Computed values

Formula & System & Theory & Remark & Conduction band minimum below the vacuum level [eV] \\
\hline
W2Mo2Se3STe4 & freestanding sheet, isotropic in-plane strain of +1.5% & HSE06@PBE & doubtful & 4.10 \\